DFT results

We ran HSE06 on Bi_Ti (8-fold site) in D88 pentatitanium trisilicide (1 out of 30) and found that its ΔE_sub is 4.92 eV.

When W_Ti in Hf₂TiInN (space group P4/mmm) (1 out of 6) is calculated with SOGGA, the ΔE_sub is 1.67 eV.

We ran N12 on Au substituting for Cu (4-fold site) in MgCu5O8 (space group I-4m2) (1 in 10) (remark: not the ground state; doubtful: it includes the strain energy of another functional's geometry) and found that its ΔE_sub is 2.04 eV.

We ran r2SCAN+rVV10 on Bi_Sn (site 6 of 7) in ordered Sn₀.₄₃₇₅Si₀.₅₆₂₅ (space group Pmm2) (1 out of 14) and found that its ΔE_sub is 1.00 eV.

We ran HSE06 on Ti substituting for Hf (next to 6 N) in Hf2VCN2 (space group P3m1) (1 in 8) (remark: doubtful: it includes the strain energy of another functional's geometry) and found that its ΔE_sub is -0.22 eV.

We ran HSE06 on Cl substituting for Se in Y2CdSe4 (space group I41/amd) (1 in 16) (remark: doubtful: it includes the strain energy of another functional's geometry) and found that its ΔE_sub is 0.20 eV.

We ran SOGGA on Si_Al in ordered In₀.₂₅Ga₀.₂₅Al₀.₅N (space group I4̄2m) (1 out of 8) (remark: doubtful: it includes the strain energy of another functional's geometry) and found that its ΔE_sub is 1.40 eV.

We ran r2SCAN on S substituting for P (site 4 of 5) in In4Al4P5Sb3 (space group Pm) (1 in 10) (remark: doubtful) and found that its ΔE_sub is 0.08 eV.

When Ni_Pt in PtPd₆Ag (space group P4/mmm) (1 out of 4) is calculated with r2SCAN (remark: doubtful: the cells may be in different spin or electronic states, so their differences needn't come from the stated change), the ΔE_sub is -0.14 eV.

When Nb_Al in A15 Mo₃Al (1 out of 8) is calculated with HSE06 (remark: doubtful: it includes the strain energy of another functional's geometry), the ΔE_sub is 1.71 eV.

We ran MACE-MPA-0 (machine-learned potential) on In_Al (site 1 of 3) in PtCuAl₆ (space group P4/mmm) (1 out of 24) and found that its ΔE_sub is 0.67 eV.

When Br_S (site 2 of 2) in MgCu₂SiS₃Se (space group Cm) (1 out of 12) is calculated with r2SCAN, the ΔE_sub is 1.74 eV.

We ran SevenNet-l3i5 (machine-learned potential) on N_O (site 2 of 4) in IrBi₃O₇ (space group Cmcm) (1 out of 28) and found that its ΔE_sub is 2.63 eV.

When Se_Te (8-fold site) in Y₇Co₂Te₂ (space group Imm2) (1 out of 6) is calculated with PBEsol, the ΔE_sub is -0.62 eV.

We ran BLYP on Sn_Sb in LiCu₂SbSe₄ (space group I4̄2m) (1 out of 4) (remark: doubtful: it includes the strain energy of another functional's geometry) and found that its ΔE_sub is -0.69 eV.

When Nb_Ta (next to 8 Co and 4 Ru) in Ta₂Ru₃Co₃ (space group P4̄m2) (1 out of 8) is calculated with rev-vdW-DF2 (remark: doubtful: it includes the strain energy of another functional's geometry), the ΔE_sub is 0.36 eV.

When Hf substituting for La in LaScZn2 (space group P4/mmm) (1 in 8) is calculated with r2SCAN, the ΔE_sub is 1.08 eV.

When Pt substituting for Ge in MnCo2Ge (space group Fm-3m) (1 in 8) is calculated with SevenNet-l3i5 (machine-learned potential), the ΔE_sub is 0.00 eV.

When As_Sn in stannite AZTS (1 out of 4) is calculated with r2SCAN+rVV10+SOC, the ΔE_sub is 1.91 eV.

When Zn_Ca in LiCa₃SbO₆ (space group R3̄c) (1 out of 12) is calculated with MACE-MPA-0+D3(BJ) (machine-learned potential), the ΔE_sub is 4.45 eV.

When Ag_Pd (5-fold site) in La₂Pd₃InSi₄ (space group P4̄m2) (1 out of 12) is calculated with HSE06, the ΔE_sub is 2.17 eV.

When In_Si (site 1 of 5) in ordered Sn₀.₁₈₇₅Si₀.₃₁₂₅Ge₀.₅ (space group P3m1) (1 out of 15) is calculated with LDA (remark: doubtful: it includes the strain energy of another functional's geometry), the ΔE_sub is 0.28 eV.

We ran HSE06 on Ga_In (4-fold site) in SrPt₂In₂ (space group P1̄) (1 out of 12) (remark: doubtful: it includes the strain energy of another functional's geometry) and found that its ΔE_sub is -0.14 eV.

When Zr_Nb in NbIr₂Rh (space group P4/mmm) (1 out of 8) is calculated with PBEsol, the ΔE_sub is -0.69 eV.

We ran MACE-MPA-0 (machine-learned potential) on Ge_As (4-fold site) in La₂Rh₄NiAs₃ (space group C222) (1 out of 9) and found that its ΔE_sub is 0.17 eV.

We ran r2SCAN on Ni_Ge in Mg₃CuAl₃Ge₂ (space group P31m) (1 out of 6) and found that its ΔE_sub is -0.21 eV.

When Co_Pd (site 1 of 2) in D022 Pd₃In (1 out of 24) is calculated with PBEsol, the ΔE_sub is 1.03 eV.

We ran LDA on Zn_Ga (site 1 of 4) in ordered In₀.₃₇₅Ga₀.₆₂₅P (space group Fmm2) (1 out of 10) (remark: doubtful: it includes the strain energy of another functional's geometry) and found that its ΔE_sub is 0.80 eV.

We ran r2SCAN on Cd substituting for Al in Ag2Zn3Al2 (space group C2/m) (1 in 8) and found that its ΔE_sub is 0.11 eV.

When P substituting for N (site 2 of 3) in Hf3Zr4N7 (space group R3) (1 in 14) is calculated with r2SCAN-L (remark: doubtful: it includes the strain energy of another functional's geometry), the ΔE_sub is 3.20 eV.

We ran TM on Sn_Si in Y₄SiAsS₂ (space group P2/m) (1 out of 4) (remark: doubtful: it includes the strain energy of another functional's geometry) and found that its ΔE_sub is 0.67 eV.

When Pd_Ta in cubic double perovskite strontium aluminum tantalate (1 out of 4) is calculated with PBEsol, the ΔE_sub is 10.91 eV.